Computed values

We ran HSE06 on r²SCAN geometries on a Zn atom (neighbours O at 1.94, 2.02 and 2.02 Å; nearest metal Zn at 2.73 Å; 1.82 Å from the defect) at an O vacancy (charge +1; the missing O was bonded to 1 Ga and 2 Zn; nearest metals Zn at 1.7 Å, Zn at 1.8 Å, Ga at 2.5 Å, Zn at 2.7 Å and Zn at 2.8 Å) in a-Ga-Zn-O (cation ratio Ga:Zn = 1:5) (remark: not checked against measurements; a learned potential made the glass; the isotropic part lacks core polarization; this form is never the stable one in HSE06) and found that its isotropic ⁶⁷Zn hyperfine coupling constant is 219 MHz, its principal ⁶⁷Zn HFCC (smallest in magnitude) is 207 MHz, its intermediate-magnitude ⁶⁷Zn A-tensor principal component is 209 MHz and its ⁶⁷Zn hyperfine coupling A_zz (largest-magnitude principal value) is 240 MHz.

We ran DFT (LDA) on F-substituted anatase TiO2 with 4 F on the O sublattice and 1 vacancy on the Ti sublattice per 16 f.u. (most stable of the configurations tested, unstressed) (remark: the same calculation in r2SCAN+rVV10 missed its lab check; these methods wrongly put other TiO2 phases below rutile) and found that its relative phase energy E − E(rutile) is -13.6 meV per formula unit.

When O at the Cu(111)/β-Si3N4(0001) coincidence interface (lowest-energy interstitial site, 1 solute per 0.50 nm², 9:1 surface-cell coincidence, twist 0°, Si3N4 strain -0.3% and -0.3%) is calculated with DFT-r2SCAN (remark: not checked against measurements; an idealized interface, with no sites tried inside the Si3N4), the segregation energy relative to an interstitial site in bulk Cu (negative = favorable segregation) is -2.95 eV.

We ran r²SCAN+rVV10//rev-vdW-DF2 on loss of one F atom from adsorbed SiH3F to the surface, forming SiH3* and F*, on Si-terminated NbSi2(10-12) (remark: not checked against measurements) and found that its reaction energy with each species adsorbed separately is -0.14 eV.

We ran B3LYP-D4/C-PCM on the aqueous cleavage of the Ge-Ge bond of GeH2(GeH3)-GeH3 (a cluster model of germanium) by OH⁻ (3 further explicit waters, etchant at 1 mol/L, direct path with no adduct) (remark: this method missed its lab check; ωB97M-V's barriers for Ge and SiGe are far above those from measured etch rates) and found that its G(top) − G(bottom) at 25 °C for the two points that set the ωB97M-V barrier is 111.9 kJ/mol.

When a C atom (in C2H6N; bonded to 3 H and N; C-N 1.45 Å) of the adsorbed product of the step Ta(NMe2)5 → Ta(NMe2)4* + NMe2* on clean Ru(0001) (at a coverage of 0.99/nm²) is calculated with r²SCAN+rVV10 (remark: the product may have lower forms), the d_min(C–H) is 1.10 Å, the maximum C–H bond length is 1.11 Å and the vertical distance above the highest heavy atom of the adsorbate-free surface is 2.5 Å.

We ran ωB97X-D3(BJ) on the gas-phase abstraction CuCl + H → Cu + HCl and found that its S(TS) − S(separated reactants) at 298 K and 1 bar on the doublet spin surface is -83.6 J/(mol K) and its zero-point energy of the doublet transition state relative to the separated reactants is 7.6 kJ/mol.

When a Ga atom (bonded to 4 O; 2.80 Å from the defect) at an O vacancy (charge +2; the missing O was bonded to 1 In, 2 Ga and 1 Zn; nearest metals Ga at 2.3 Å, In at 2.4 Å, Ga at 2.5 Å, Ga at 2.8 Å and Zn at 2.9 Å) in InGaZnO4 (amorphous) is calculated with LAK on r²SCAN geometries (remark: such values missed their lab check; a learned potential made the glass), the ⁷¹Ga NMR quadrupolar coupling parameter C_Q is 12.9 MHz.